Simulation summary

formula	functional	remark	reaction energy of formation from gaseous CH$_{4}$ and gaseous H$_{2}$ [eV]
cyclo-CCCH$_{2}$CHCCHCHCH adsorption structure on Rh(100)	RPBE//rev-vdW-DF2	the same calculation in rev-vdW-DF2 missed its lab check	10.46